DFT results

bare anatase TiO2(001), etch step HCl(g) → Cl (on 1 Ti) + H (on 1 O), with the surface's Ti-O parted (HCl splitting its H-Cl bond, starting over Ti and O), 1.28 nm² cell | ωB97M-V//r2SCAN+rVV10 (remark: not checked against measurements; the surface is metastable, as it has a lower form) | energy change from the separated reactants to the product -2.15 eV
Ni(CH2CHCH2)2* + H* → Ni(CH2CHCH2)* + CH3CHCH2* step on Ni/Si-terminated NiSi(010) in the b < a < c axis setting | r2SCAN+rVV10//rev-vdW-DF2 (remark: this method puts whole depositions too far uphill) | reaction energy at infinite separation of the adsorbed species -1.31 eV
splitting of Ni(C2H4)Cl* into NiCl* and C2H4* on the Ni2Al3(10-11) surface with aluminum as the outermost layer | RPBE//rev-vdW-DF2 (remark: this method puts whole depositions too far uphill; a bond is so stretched that an adsorbate may be little more than its pieces) | reaction energy at infinite separation of the adsorbed species -0.52 eV
reaction Zr(cyclo[CCHCHCHCH])* → Zr* + cyclo[CCHCHCHCH]* on Al-terminated D023-ZrAl3(110) | r2SCAN+rVV10//rev-vdW-DF2 (remark: this method puts whole depositions too far uphill) | reaction energy at infinite separation of the adsorbed species 1.77 eV
reaction HCOOH* → HCO* + OH* on Ir(211) precovered with 1.6 (MeCp) per nm², 1.82 nm² of surface per periodic cell | r2SCAN+rVV10//rev-vdW-DF2 (remark: not checked against measurements) | reaction energy at infinite separation of the adsorbed species -0.99 eV
the reaction CH2CH* → CH2C* + H* on Al/Ru-terminated RuAl(110) | r2SCAN+rVV10//rev-vdW-DF2 (remark: not checked against measurements; the slab's lower magnetic state isn't used) | reaction energy at infinite separation of the adsorbed species -0.51 eV
otherwise bare InP(110), reaction Ga(CH3)2* → GaCH3* + CH3* (decomposition of an adsorbed fragment; the group's CH3 moves to a surface In atom that is bonded to its site, and its Ga atom bonds to a surface P atom that is two bonds from its site) at two bonded surface atoms (In-CH3 and P-Ga(CH3)2), cell cross-section 1.47 nm² parallel to the surface | HSE06-D3(BJ)//r2SCAN+rVV10 (remark: not checked against measurements) | ΔrE 0.37 eV | reaction energy to the product, at the best site found 0.20 eV
conversion of surface-bound Al(CH3)3 and MoF6 into surface-bound Al(CH3)3F and MoF5 on Mo(111) | RPBE//rev-vdW-DF2 (remark: this method puts whole depositions too far uphill) | reaction energy at infinite separation of the adsorbed species -0.71 eV
amorphous phosphosilicate with a 1:8 phosphorus-to-silicon atom ratio (represented by Si32P4O74), reaction Si-O + CH3OH → Si-OCH3 + H-O of one molecule with one Si-O bond, single typical site: bond length 1.62 Å, Si under attack with 4 O neighbors, departing O with 2 Si neighbors and a bond angle of 131° | r2SCAN on r2SCAN+rVV10 geometries (remark: the same calculation in r2SCAN+rVV10 missed its lab check on reaction energies; the glass is a bond-switching model) | overall reaction energy from the free gas molecule and guest-free glass to the product (negative if downhill) 0.94 eV
Na2Si2O5 in non-crystalline form, reaction Si-O + HF → Si-F + H-O of one molecule with one Si-O bond, mean value for 3 representative bonds | r2SCAN+rVV10 (remark: this method missed its lab check on reaction energies; a learned potential made the glass; the search is unsure in glasses with a metal) | overall reaction energy from the free gas molecule and guest-free glass to the product (negative if downhill) -0.19 eV
surface reaction CH3C* + O* ⟶ CH2C* + OH* on the Rh(100) slab | RPBE//rev-vdW-DF2 (remark: not checked against measurements) | reaction energy at infinite separation of the adsorbed species 0.13 eV
dissociation of adsorbed SiI3CH3 into adsorbed CH3 and SiI3 on Si-terminated hexagonal MoSi2(10-11) | optB88-vdW//rev-vdW-DF2 (remark: not checked against measurements; the surface itself rearranges; an adsorbate has partly split) | reaction energy at infinite separation of the adsorbed species -0.75 eV